compound	space group	case	theory	result
tetragonal Ni₂SrGe₂ (103) surface	I4/mmm, No. 139	ISPIN = 1	DFT (PBEsol)	surface energy γ 0.99 J/m²
orthorhombic ordered Mg₀.₅Zn₀.₅S	Pna2₁, No. 33	-	hybrid DFT (HSE06)	computed E_gap 4.03 eV
orthorhombic VScO₃	Pnma, No. 62	gap: HSE06, wavelength: 589, thickness: 500	r2SCAN with independent particles and HSE06's gap, at 589 nm	index of refraction at λ = 589 nm (if hν is below the direct bandgap) 2.79; refractive-index anisotropy Δn at 589 nm (when below the direct energy gap) 1.000
Cd2SnSiAs4	I-4	neutral Cd vacancy, Cd-rich	r2SCAN+rVV10	E_f 2.27 eV